First-principles data

Q: What does r²SCAN give for hafnium(IV) oxide (HfO2) (space group P21/c, monoclinic) (shear along [001] on (110) with the remaining stresses relaxed, baddeleyite cell with a < b < c and β = 100°)?
A: The small-strain shear modulus is 93 GPa.

Q: What does r²SCAN molecular dynamics give for one impact of a neutral 12 eV H atom on clean Si(100)-p(2×2) with buckled dimers (incident along the normal, aimed at a point 0.1 Å from the middle of the widest gap between the top atoms, on a line that passes 2.00 Å from Si 1.4 Å below the top and 0.10 Å from Si 2.7 Å below the top, slab at 0 K, depths below the host's highest atom, negative above it) (remark: one trajectory, not a mean)?
A: The E_kin,slab(t = 59.5 fs) is 0.69 eV.

Q: What does B2GP-PLYP-D3(BJ)//ωB97X-D3(BJ) give for the gas-phase ion-pair formation e⁻ + B(OEt)3 → B(OEt)2⁺ + OEt⁻ + e⁻ (remark: not checked against measurements)?
A: The E_th (thermochemical, 0 K) is 9.76 eV.

Task: estimate the HSE06 on r²SCAN geometries result for an O atom (bonded to 1 In, 1 Ga and 1 Zn; 3.66 Å from the defect) at interstitial H (charge -1; as a hydroxyl; nearest metals Zn at 2.5 Å, Ga at 2.9 Å, In at 2.9 Å, Ga at 2.9 Å and In at 3.0 Å) in amorphous In-Ga-Zn oxide (In:Ga:Zn = 3:1:2) (remark: such values missed their lab check; a learned potential made the glass; it may ionize in a larger cell; metals trap two of the electrons, and in HSE06 such forms are almost never as stable as charge +1).
Answer: ¹⁷O quadrupole coupling constant (C_Q) 5.81 MHz

Q: What does ωB97M-V/SMD//B3LYP-D4 with no outer waters give for aqueous-phase [Ti(OH)(H2O)5]2+ (octahedral structure, 2S + 1 = 2)?
A: The WBI of the Ti–O(hydroxide) bond is 1.04, the lowest Ti–OH2 Wiberg bond index is 0.27 and the highest Wiberg bond index (WBI) between Ti and a coordinated water molecule is 0.36.

Q: What does PBEsol ΔSCF on r²SCAN+rVV10 geometries give for an N atom (in F4H2NW; bonded to 2 H and W) of the adsorbed product of the step O-WF5* + NH3 → O-WF4(NH2)* + HF (earlier: WF6 binds at O-H and loses F as HF) on α-cristobalite SiO2(101) with 4.9 single silanols per nm² (coverage 0.61 per nm²) (remark: its lab check passed, but had no case like this; the product may have lower forms)?
A: The N 1s core-electron binding energy (CEBE) from the adsorbate-free substrate's vacuum level on a scale anchored to one measured line is 404.63 eV.

Task: estimate the r²SCAN+rVV10 result for an N atom (bonded to N, and to Al of the surface) of intact adsorbed N2 on clean (0001)-oriented α-Al2O3 surface (at a coverage of 0.73/nm²).
Answer: d_N-N 1.09 angstrom, N–Al bond length to the surface 2.12 angstrom and Δz above the uppermost heavy atom of the adsorbate-free surface 2.3 angstrom

Task: estimate the HSE06 result for C diffusing interstitially in zinc monoxide (ZnO) (path: the lowest for long-range travel within one plane, charge +4) (remark: a rival form or path lies close; not checked against measurements).
Answer: migration volume (positive if pressure raises the barrier) -2.1 Å³, ∂E_m/∂ε_biax in the (001) plane, tensile strain positive 62 meV/%, min. dE_m/dε over orientations (uniaxial stress ∥ [100], tensile ε > 0) 8 meV/% and largest (most positive) strain coefficient of the migration energy among orientations, under uniaxial tension along [100] 22 meV/%

Q: What does HSE06 ΔSCF on r²SCAN geometries give for a Zn atom (neighbours O at 1.89, 1.94, 1.95 and 1.99 Å; nearest metal Zn at 2.90 Å; 2.52 Å from the defect) at interstitial H (charge +1; as a hydroxyl; nearest metals In at 2.4 Å, Zn at 2.5 Å, Zn at 2.6 Å, In at 2.6 Å and Ga at 2.7 Å) in InGaZnO4 in the amorphous phase (remark: not checked against measurements; a learned potential made the glass; without the cell's charged background, about 0.2 eV higher per unit of positive charge)?
A: The Zn 2p chemical shift in binding energy, referenced to the average of all Zn sites in the defect-free film is 0.31 eV.

Q: What does r²SCAN give for a Zn atom (bonded to 4 O and 1 H; to 4 O without the defect; 1.92 Å from the defect) at interstitial H (charge -1; as H on metal; nearest metals Zn at 1.7 Å, Zn at 1.8 Å, Zn at 1.9 Å, Ga at 3.1 Å and Ga at 3.5 Å) in a-Ga-Zn-O (cation ratio Ga:Zn = 2:1) (remark: not checked against measurements; a learned potential made the glass; usually not the lowest form at this charge; includes a lasting rearrangement of the glass; without the cell's charged background, about 0.2 eV higher per unit of positive charge; with the core hole its sign may differ)?
A: The Zn 1s binding energy shift without final-state effects, relative to the Zn average in the defect-free film is 0.19 eV and the initial-state contribution to the Zn 1s binding energy shift, referenced to the same atom with no defect present is 0.21 eV.

Q: What does r²SCAN-D4//ωB97X-D3(BJ) give for F⁺ fragment ion production via e⁻ + SiH2F → SiH2 + F⁺ + 2e⁻ in the gas phase (remark: not checked against measurements)?
A: The E_th (thermochemical, 0 K) is 23.20 eV.

Q: What does r²SCAN + defect scattering theory give for the Au_Cu defect in copper (Cu) (space group Fm-3m, cubic) (remark: spin-orbit coupling would change it)?
A: The residual resistivity per atomic percent in the dilute limit is 0.335 μΩ cm per at.%.

Task: estimate the transition-state theory on r²SCAN+rVV10 (no better than guessing on published processes) result for the initial uptake of (2,4-dimethylpentadienyl)(ethylcyclopentadienyl)ruthenium after the inhibitor bis(dimethylamino)dimethylsilane (100 Pa; a full layer wherever it stays) on bare TiN(100) versus amorphous SiO2 with 4.1 OH per nm² (precursor at 10 Pa) (remark: this method missed its lab check on sticking probabilities; first steps on ideal surfaces, not a film's selectivity; one patch of a glass that a learned potential made; the limits are for a further step that takes 1 s or no time; the slab has a lower form; this approach missed its lab check on selectivity; uptake on SiO2 is rough; uptake on TiN(100) may be too low).
Answer: lower limit of log10(uptake rate on TiN(100) / uptake rate on SiO2) at 350 °C 4.0 and log10(r_TiN(100)/r_SiO2) upper bound (350 °C) 7.8

Task: estimate the HSE06-D3(BJ)//r²SCAN+rVV10 result for the ligand transfer O* + SO2Cl2 → O-SO2Cl* + Cl*, which hands Cl to a top Ti atom (originally bonded to 5 O) on bare anatase TiO2(101) (1.55 nm² cell) (remark: not checked against measurements).
Answer: intrinsic activation energy (relative to the adsorbed reactant) 1.17 eV, relative energy of the transition state, with the separated reactants as zero 0.38 eV, reverse barrier 2.22 eV and effective activation energy E_a,eff (largest uphill climb from any state to a later one) 1.17 eV

Task: estimate the HISS result for H_i in amorphous Ga2O3 (sample #7 (180 atoms), Fermi level at the CBM, relative to ½H2) (remark: a learned potential made the glass; not checked against measurements).
Answer: E_form (q = +1, most stable site) 0.05 eV and formation energy of the charge -1 defect at its most stable site, with only hydrides counted in the -1 state -0.07 eV

Q: What does CCSD(T)//PBE0-D3(BJ) give for the gas-phase reaction Al(CH2CHCH2)(CH3)2 → Al(CH3)2 + CH2CHCH2 (remark: not checked against measurements; the program warned about an electronic state)?
A: The ΔH_298K of reaction is 287.6 kJ mol⁻¹.

Task: estimate the r²SCAN ΔSCF result for a Zn atom (with a share of the trapped electrons; neighbours O at 1.94, 1.97 and 2.19 Å; nearest metal Ga at 2.37 Å; 2.88 Å from the defect) at interstitial H (charge -1; as a hydroxyl; nearest metals Ga at 2.4 Å, Ga at 2.4 Å, Ga at 2.4 Å, Ga at 2.5 Å and Ga at 2.8 Å) in a-InGaZnO (In:Ga:Zn = 1:4:1) (remark: not checked against measurements; a learned potential made the glass; it may ionize in a larger cell; metals trap two of the electrons, and in HSE06 such forms are almost never as stable as charge +1; without the cell's charged background, about 0.2 eV higher per unit of positive charge).
Answer: Zn 2p chemical shift in binding energy, referenced to the average of all Zn sites in the defect-free film -0.46 eV

Q: What does ωB97M(2)//PBE0-D3(BJ) give for the gas-phase reaction MoCl4 → MoCl3 + Cl?
A: The ΔH_298K of reaction is 331.5 kJ mol⁻¹.

Task: estimate the LAK + defect scattering theory result for oxygen displaced off-center from the rhodium lattice site in rhodium monosilicide (RhSi) (space group Pnma, orthorhombic) (remark: not checked against measurements; only the initial slope, as a whole at.% may add far less).
Answer: orientationally averaged specific residual resistivity (dilute limit) 163 μΩ cm per at.%

Task: estimate the optB88-vdW//rev-vdW-DF2 result for OH adsorbed on Mo/N-terminated β-Mo2N(001) (remark: the same calculation in rev-vdW-DF2 missed its lab check).
Answer: formation energy ΔE_f with respect to gaseous H2O and H2 -1.07 eV

Q: What does LC-ωPBE-D3(BJ)/SMD//B3LYP-D4 with no outer waters give for the aqueous conversion of [Ce(OH)(H2O)7]²⁺ (dodecahedral, doublet) to [Ce(OH)(H2O)5]²⁺ (octahedral, doublet) (balanced with H2O(l)) (remark: not checked against measurements)?
A: The standard free energy change ΔG° at 25 °C is -2.2 kJ mol⁻¹.

Task: estimate the r²SCAN ΔSCF on r²SCAN+rVV10 geometries result for a Si atom (bonded to H and N, and to 2 Ni of the surface) of intact adsorbed SiH3(NiPr2) on clean (110)-oriented NiAl surface (at a coverage of 1.08/nm²) (remark: not checked against measurements; partly dissociated, with a bond stretched by over 18%).
Answer: Si 2p3/2 XPS chemical shift vs. Si bonded to 3 H and N in the free SiH3(NiPr2) molecule, corrected by adding the work function of the surface without the adsorbate -1.15 eV, initial-state part of the Si 2p3/2 shift (relative to Si bonded to 3 H and N in gaseous SiH3(NiPr2), after adding the adsorbate-free surface's work function) 1.81 eV and final-state (screening) part of the Si 2p3/2 shift (relative to Si bonded to 3 H and N in gaseous SiH3(NiPr2), after adding the adsorbate-free surface's work function) -2.96 eV

Q: What does r²SCAN give for carbon (C) (space group Fd-3m, cubic) (uniaxial strain ⊥ (100), zero transverse strain) (remark: past the first instability in r2SCAN)?
A: The interatomic distance for the most elongated C–C neighbor pair under 33% tensile strain is 1.727 angstrom, the interatomic distance for the most elongated C–C neighbor pair under 36% tensile strain is 1.745 angstrom, the interatomic distance for the most elongated C–C neighbor pair under 39% tensile strain is 1.764 angstrom, the interatomic distance for the most elongated C–C neighbor pair under 42% tensile strain is 1.783 angstrom and the interatomic distance for the most elongated C–C neighbor pair under 45% tensile strain is 1.802 angstrom.

Task: estimate the r²SCAN + SOC result for CuMgSn (space group F-43m, cubic) (remark: not checked against measurements).
Answer: resistivity–mean free path product, constant-λ approximation 10.9 ×10⁻¹⁶ Ω m²